Computed values

Formula; Symmetry; System; Functional; Remark; Result
A15 SnTa3; -; (001) biaxial strain, ε = -3.6%; r2SCAN; -; "density 15.50 g/cm³; mean distance to the nearest neighbour 2.643 Å; shortest distance from Sn to its first shell of neighbours 2.867 Å; longest distance from Sn to its first shell of neighbours 2.992 Å; strain normal to the (001) plane 2.759 %"
In2Ag; P4/mmm, #123; -; r2SCAN-L; doubtful; mean Fermi velocity 10.47 10⁵ m/s
GaB2NSb2; P3m1, #156; -; PBEsol; -; bulk modulus 104 GPa
Al2Ga4InP7; R3m, #160; -; r2SCAN; -; hole mass (harmonic mean over directions) 0.368 m_e